Compound, Symmetry, System, Method, Remark, ⁹¹Zr isotropic hyperfine coupling constant [MHz]
ZrHfO4, "Pc, no. 7", "Sr on the Hf site complexed with C on the O site (SrHf–CO), polar orthorhombic phase, Hf and Zr in alternate (001) planes, charge +1, spin 1/2, on the O site with 2 Hf and 2 Zr at a mean 2.19 Å, about C1 symmetry, nucleus: Zr with 7 O at 2.01 to 2.31 Å, 3.26 Å from the atom with the most spin", r²SCAN on HSE06 geometries, this charge is never the stable one; the isotropic part is numerically unsure by about 3 MHz; the isotropic part lacks core polarization; in a test radical the isotropic part was over 25% off the all-electron value, -18.5
monoclinic ZrO2, "P21/c, no. 14", "La on the Zr site (LaZr), charge +2, spin 3/2, about C1 symmetry, nucleus: Zr with 7 O at 2.03 to 2.33 Å, 9.43 Å from the atom with the most spin", PBEsol on HSE06 geometries, "a lower, rearranged state exists; the isotropic part is numerically unsure by about 3 MHz; the isotropic part lacks core polarization", -1.70
ZrSiO4, "I41/amd, no. 141", "Y on the Zr site complexed with Al on the Si site (YZr–AlSi), charge -1, spin 1/2, about Cs symmetry, nucleus: Zr with 8 O at 2.11 to 2.28 Å, 2.28 Å from the atom with the most spin", DD-PBE0 on HSE06 geometries, the isotropic part is numerically unsure by about 3 MHz; the isotropic part lacks core polarization, 8.34